Computed values

crystal & symmetry & theory & remark & highest optical phonon frequency at Γ [cm-1] \\
\hline
Co3Cr4(PO4)6 & P-1 & r2SCAN+U & without LO-TO splitting & 1238 \\
Eu2BN2I & P21/m & r²SCAN & without LO-TO splitting & 1729 \\
Cu3ScO6 & Cmmm & r²SCAN & without LO-TO splitting & 686 \\
Ba2CuZnO2Se2 & P3m1 & r²SCAN & without LO-TO splitting & 569 \\
Cu2VO3(PO4) & Cm & r²SCAN & without LO-TO splitting & 1095 \\
CaMgCoF6 & P-31c & r2SCAN+U & without LO-TO splitting & 525 \\
AlTaO4 & I41/a & r²SCAN & without LO-TO splitting & 835 \\
TlFe2S3 & P21/m & r²SCAN & without LO-TO splitting & 398 \\
LiHgPO4 & P-421m & r2SCAN+rVV10 & without LO-TO splitting & 1068 \\
MgCoMn3O8 & C2/m & r2SCAN+U & has imaginary modes; without LO-TO splitting & 628 \\
BaMgMo2O8 & P-3m1 & r²SCAN & without LO-TO splitting & 967 \\
MnSbS2Cl & Pnma & r2SCAN+rVV10 & without LO-TO splitting & 337 \\
CuN4H12I4 & C2/m & r2SCAN+rVV10 & without LO-TO splitting & 3474 \\
Sr12Al14O33 & I-4 & r²SCAN & has imaginary modes; without LO-TO splitting & 916 \\
WOF3 & P212121 & r2SCAN+U & without LO-TO splitting & 920 \\
Sr(AsF6)2 & I-42d & r²SCAN & without LO-TO splitting & 753 \\
NiCoGeO4 & Imma & r2SCAN+U & without LO-TO splitting & 749 \\
Lu2ZrO5 & Cmcm & r²SCAN & without LO-TO splitting & 721 \\
pavonite (AgBi3S5) & - & r²SCAN & without LO-TO splitting & 306 \\
PdGeTeS2 & C2/m & r2SCAN+rVV10 & without LO-TO splitting & 404 \\
AgCu2SbS4 & I-42m & r²SCAN & without LO-TO splitting & 328 \\
SrCaV2O6 & Pmc21 & PBEsol+U & without LO-TO splitting & 774 \\
Ag3RhF7 & Cm & PBEsol+U & without LO-TO splitting & 561 \\
CaHfIrO6 & P-31c & r²SCAN & without LO-TO splitting & 705 \\
TaMnFeGe & F-43m & r²SCAN & without LO-TO splitting & 314 \\
Sr2Zn2Sb2O & P63/mmc & r²SCAN & without LO-TO splitting & 560 \\
CrP4O12 & P-1 & r2SCAN+U & without LO-TO splitting & 1288 \\
AgTiF5 & Immm & r²SCAN & has imaginary modes; without LO-TO splitting & 620 \\
Ru2TiGe & Fm-3m & r²SCAN & without LO-TO splitting & 251 \\
CaAg2S2 & P-3m1 & r²SCAN & without LO-TO splitting & 259 \\
Ti3Ni4Bi2Sb2 & I-42m & r²SCAN & without LO-TO splitting & 274 \\
Ba3Mo2O2(PO4)4 & P-1 & r2SCAN+U & without LO-TO splitting & 1153 \\